{"formula": "ordered Hf0.5Zr0.5N(110) surface", "sg": "P4/mmm, tetragonal", "case": "d_slab = 11.3 Å", "xc": "PBEsol", "work function [eV]": 2.35}
{"formula": "MnPtSb", "sg": "F-43m, cubic", "xc": "PBE", "unit-cell parameter a [Å]": 6.228, "lab value": "a = 6.201 Å (C1_b half-Heusler, 298 K)"}